DFT (r2SCAN) gives Mg4Pd3Sn8 (P-4m2, #115) a resistivity times mean free path along worst axis of 24.1 ×10⁻¹⁶ Ω m².